Simulation summary

[CHGNet 0.3.0 (machine-learned potential)] BaSrTiRuO₆ (space group P4mm, #99), (110) biaxial strain, ε = -0.75%: energy difference ΔE with respect to the unstrained lattice = 1.163 meV/atom, half-trace of the in-plane stress tensor (compression negative) = -1.950 GPa
[DFT-LDA] rock-salt PbSe (space group Fm-3m), +1% biaxial strain in the (111) plane: energy difference ΔE with respect to the unstrained lattice = 1.222 meV/atom, half-trace of the in-plane stress tensor (compression negative) = 0.755 GPa
[rigid-ion Morse (force field)] ordered Ge₀.₅Si₀.₅O₂ (space group P2₁/c, #14), (010) biaxial strain, ε = +1.2%: energy difference ΔE with respect to the unstrained lattice = 4.448 meV/atom, half-trace of the in-plane stress tensor (compression negative) = 6.580 GPa
[PET-MAD-S 1.6 (machine-learned potential)] Ga3AlAs4 (space group Pm), -2% biaxial strain in the (001) plane: energy difference ΔE with respect to the unstrained lattice = 9.408 meV/atom, half-trace of the in-plane stress tensor (compression negative) = -3.414 GPa
[MACE-MPA-0 (machine-learned potential)] RuNiCl₆, two-dimensional crystal, biaxial strain ε∥ = -0.5%: energy difference ΔE with respect to the unstrained lattice = 0.292 meV/atom, mean in-plane 2D stress (positive = tensile) = -0.238 N/m
[SevenNet-0 (machine-learned potential)] MgHf₂O₅ (space group Cmcm, #63), +1% equibiaxial strain in (010), other strain components zero: energy difference ΔE with respect to the unstrained lattice = 2.636 meV/atom, half-trace of the in-plane stress tensor (compression negative) = 3.074 GPa
[PET-OMat-S (machine-learned potential)] AlYO₃ (space group P3m1, #156), (0001) biaxial strain, ε = -1%: energy difference ΔE with respect to the unstrained lattice = 2.414 meV/atom, half-trace of the in-plane stress tensor (compression negative) = -3.132 GPa
[PET-OMAD-S (machine-learned potential)] Sc₆FeSb₂ (space group P-62m, #189), (0001) biaxial strain, ε = -3%: energy difference ΔE with respect to the unstrained lattice = 15.19 meV/atom, half-trace of the in-plane stress tensor (compression negative) = -3.939 GPa
[SevenNet-0 (machine-learned potential)] Co3NiSi4 (space group R3), +3% uniaxial strain along [1-100]: energy difference ΔE with respect to the unstrained lattice = 5.942 meV/atom, applied uniaxial stress (σ > 0 for tension) = 5.675 GPa
[MACE-MPA-0 (machine-learned potential)] alpha-GeTe (space group R3m), -1.6% biaxial strain in the (0001) plane: energy difference ΔE with respect to the unstrained lattice = 3.028 meV/atom, half-trace of the in-plane stress tensor (compression negative) = -1.044 GPa
[PET-MAD-S 1.6+D3(BJ) (machine-learned potential)] InAl2N3 (space group P63mc), +3.38% shear strain between [1-100] and [0001]: energy difference ΔE with respect to the unstrained lattice = 3.283 meV/atom, shear stress τ = 2.589 GPa
[GGA-PBE] ordered GaP₀.₅Sb₀.₅ (space group R3m, #160), (11-20) biaxial strain, ε = -3.6%: energy difference ΔE with respect to the unstrained lattice = 26.91 meV/atom, half-trace of the in-plane stress tensor (compression negative) = -4.780 GPa
[GGA-PBEsol] RuNiGeSi (space group Pmn2₁, #31), uniaxial [100] strain of -3%, laterally clamped: energy difference ΔE with respect to the unstrained lattice = 10.47 meV/atom, applied uniaxial stress (σ > 0 for tension) = -8.527 GPa
[GGA-PBE] double perovskite Sr₂MgWO₆ (space group I4/m, #87), (001) biaxial strain, ε = +2%: energy difference ΔE with respect to the unstrained lattice = 6.633 meV/atom, half-trace of the in-plane stress tensor (compression negative) = 4.032 GPa
[PET-MAD-S 1.6 (machine-learned potential)] H₂ZnSO₅ (space group P-1, #2), (100) biaxial strain, ε = -3.6% (remark: doubtful): energy difference ΔE with respect to the unstrained lattice = 17.94 meV/atom, half-trace of the in-plane stress tensor (compression negative) = -5.298 GPa
[PET-OMat-S (machine-learned potential)] RuNi (space group R-3m, #166), (0001) biaxial strain, ε = -1.6%: energy difference ΔE with respect to the unstrained lattice = 11.02 meV/atom, half-trace of the in-plane stress tensor (compression negative) = -9.190 GPa
[CHGNet 0.3.0+D3(BJ) (machine-learned potential)] delta-GaSe (space group P63mc), -2.4% biaxial strain in the (0001) plane: energy difference ΔE with respect to the unstrained lattice = 6.635 meV/atom, half-trace of the in-plane stress tensor (compression negative) = -1.834 GPa
[DFT-LDA] beta-Nb₃Br₈, +2% equibiaxial strain in (0001), other strain components zero: energy difference ΔE with respect to the unstrained lattice = 7.500 meV/atom, half-trace of the in-plane stress tensor (compression negative) = 2.515 GPa
[rVV10] Mo2S3Te (space group P3m1), -0.5% uniaxial strain along [11-20]: energy difference ΔE with respect to the unstrained lattice = 0.270 meV/atom, applied uniaxial stress (σ > 0 for tension) = -0.852 GPa
[GGA-PBE] Na₂TaNbO₆ (space group P4/mmm, #123), strained +2.25% in shear between [001] and [100]: energy difference ΔE with respect to the unstrained lattice = 1.525 meV/atom, shear stress τ = 1.749 GPa
[EAM (force field)] TiWCo4 (space group F-43m), -3% uniaxial strain along [110]: energy difference ΔE with respect to the unstrained lattice = 8.261 meV/atom, applied uniaxial stress (σ > 0 for tension) = -6.956 GPa
[Tersoff (force field)] SiO₂ (space group C2/c, #15), uniaxial [100] strain of -1.5%: energy difference ΔE with respect to the unstrained lattice = 0.731 meV/atom, applied uniaxial stress (σ > 0 for tension) = -0.846 GPa
[r2SCAN meta-GGA] Ba₂HfPbO₆ (space group P4/mmm, #123), uniaxial [001] strain of +2.4%, laterally clamped: energy difference ΔE with respect to the unstrained lattice = 6.929 meV/atom, applied uniaxial stress (σ > 0 for tension) = 5.856 GPa
[PET-MAD-S 1.6 (machine-learned potential)] ordered PbSe₀.₁₂₅Te₀.₈₇₅ (space group C2/m, #12), uniaxial [010] strain of +0.8%: energy difference ΔE with respect to the unstrained lattice = 0.236 meV/atom, applied uniaxial stress (σ > 0 for tension) = 0.273 GPa